At the ωB97X-D3(BJ) level, gaseous CoH2F⁺ (quartet, rearranged, cation of: fluorodihydridocobalt) shows a distance between the closest pair of cobalt and hydrogen atoms of 1.920 Å and a Co–F interatomic distance of 1.690 Å.

According to HSE06 on r2SCAN geometries, a 3C-SiC crystal (F-43m) with 1.5×10²¹ nitrogen atoms per cubic centimeter incorporated on 3.12% of its silicon sites (ordered doping, neutral 3m-symmetry centers, lattice parameters constrained to undoped r2SCAN values, excluding spin-orbit coupling) (remark: not checked against measurements) has a doping-induced energy shift of the lowest sublevel of the split minority-spin conduction band minimum of 0.009 eV, a spectral weight (SW) of the lowest-energy minority-spin level arising from CBM splitting of 26 %, a doping-induced energy shift of the second-lowest CBM sublevel, minority spin of 0.153 eV and a spectral weight of the second-lowest CBM-derived level (minority spin) of 65 %.

At the HSE06 on r2SCAN+rVV10 geometries level, a van der Waals heterostructure of monolayer WS$_{2}$ on polar monolayer Al$_{2}$Se$_{3}$ (α-In$_{2}$Se$_{3}$ structure) (2×2 on √3×√3 R30°, polar layer lattice-matched by strain and polarized away from WS$_{2}$, contact on its octahedral side) (remark: not checked against measurements) shows a valence band discontinuity (E$_{v}$ of WS$_{2}$ minus E$_{v}$ of the polar layer) of 0.801 eV, a vacuum-aligned VBM of WS$_{2}$ (vacuum taken below the polar layer) of -4.088 eV, a conduction band offset of WS$_{2}$ relative to the polar layer of 0.919 eV and an energy of the WS$_{2}$ conduction band bottom minus the vacuum energy under the polar layer of -1.758 eV.

According to harmonic transition-state theory on RPBE//rev-vdW-DF2, the reaction MoO2(C2H5)Br* → MoO2Br* + C2H5* on Mo(110) has a log10(k$_{1}$/s⁻¹), forward step, T = 200 °C of 6.2, a log10(k$_{1}$/s⁻¹), forward step, T = 300 °C of 7.4, a log10(k$_{1}$/s⁻¹), forward step, T = 400 °C of 8.3 and a log₁₀(k_−1/s⁻¹), reverse step, per site with θ = 1 for each reacting adsorbate, T = 300 °C of 5.1.

At the rev-vdW-DF2 level, PH on the Ni/Si-terminated (111) surface of NiSi shows a shortest P–Si bond length between adsorbate and surface of 2.33 Å, a shortest P–Ni bond length between adsorbate and surface of 2.38 Å and a d(P–H) in the adsorbate of 1.44 Å.

According to harmonic transition-state theory on RPBE//rev-vdW-DF2, the reaction CCHOH* → CHC* + OH* on Ru(0001) has a log10(k$_{1}$/s⁻¹), forward step, T = 200 °C of 4.4, a log10(k$_{1}$/s⁻¹), forward step, T = 300 °C of 5.9, a log10(k$_{1}$/s⁻¹), forward step, T = 400 °C of 7.0 and a log₁₀(k_−1/s⁻¹), reverse step, per site with θ = 1 for each reacting adsorbate, T = 300 °C of 3.3.

According to LC-ωPBE-D3(BJ)/SMD//B3LYP-D4 with no outer waters, [Al(H$_{2}$O)$_{6}$]³⁺(aq) + C$_{4}$H$_{5}$NO$_{4}$²⁻(aq) ⇌ [Al(C$_{4}$H$_{5}$NO$_{4}$)(H$_{2}$O)$_{3}$]⁺(aq) + 3 H$_{2}$O (ligand, in any protonation state: L-aspartate) (remark: the same calculation in ωB97M-V/SMD missed its lab check; the method's mean absolute error on like measurements is 8.8 log units) has a binding constant expressed as log10 K at 25 °C of 33.6.

At the r2SCAN+rVV10 level, a shorted capacitor of polar (Pca21) Hf0.5Zr0.5O2 (001) between Mo(110) electrodes (8 cation planes thick, ordered alloy, bcc Mo strained to fit the film, abrupt single-domain model, polarization counted from cubic fluorite, polarized from bottom to top, with one O vacancy between cation planes 6 and 7 from the bottom, on a site that is threefold in the bulk, one per 79 Å², neutral cell) (remark: not checked against measurements) shows a distance from the removed atom's site to the nearest zirconium after ionic relaxation of 2.14 Å, a distance from the removed atom's site to the nearest oxygen after ionic relaxation of 2.48 Å and a distance from the removed atom's site to the nearest hafnium after ionic relaxation of 2.01 Å.

According to G0W0 from r2SCAN + r2SCAN relaxation energies, a tantalum dopant on a beryllium site ($\mathrm{Ta_{Be}}$) in wurtzite beryllium oxide in P6$_{3}$mc (remark: not converged with the cell's size; spin-orbit coupling matters here, and is left out; less sure for a partly filled d or f shell; a charge may not be stable; an unsure finite-size correction; the host's gap may be too narrow; not checked against measurements) has a (3-/4-) CTL above the VBM of 10.34 eV.

According to r2SCAN+rVV10, the reaction N-ZrCl3* + NH3 → N-ZrCl2(NH2)* + HCl (co-reactant's ligand exchange; following N-H* + ZrCl4 → N-ZrCl3* + HCl; the grafted Zr is bonded to one N and three NH2 of the surface) on β-phase Si$_{3}$N$_{4}$(0001) with surface group densities of 6.0 nm⁻² (NH$_{2}$) and 6.0 nm⁻² (NH) (1.50 nm² simulation cell) has a d(Zr-N) of the new bond, product of 2.08 Å.

According to LAK on r2SCAN geometries, an O atom (bonded to 1 Ga and 2 Zn; 3.77 Å from the defect) at interstitial H (charge +1; as a hydroxyl; nearest metals Ga at 2.5 Å, Zn at 2.5 Å, Zn at 2.6 Å, Zn at 2.7 Å and In at 2.8 Å) in non-crystalline In–Ga–Zn oxide with [In]:[Ga]:[Zn] = 1:1:4 (remark: such values missed their lab check; a learned potential made the glass) has a NQCC C_Q for ¹⁷O of 4.15 MHz.

At the PBEsol on r2SCAN geometries level, interstitially incorporated Rh in amorphous HfO$_{2}$ (charge: +1, configurational average over supercells) (remark: not checked against measurements; a learned potential made the glass; an electronic state is unsure; a lower path may be missing) shows an E$_{m}$ (10 Å, from lowest-energy site) of 3.15 eV.